Computed values

Ga6PAs3Sb2 (space group C2, monoclinic), silicon atom occupying a gallium lattice site (next to 2 As, 1 P and 1 Sb), 1 of 24 replaced / HSE06 (remark: doubtful) / energy of substitution 1.7 eV
LaYPt2(010) (space group Amm2, orthorhombic), 11.5-Å-thick slab / PBEsol / workfunction 3.2 eV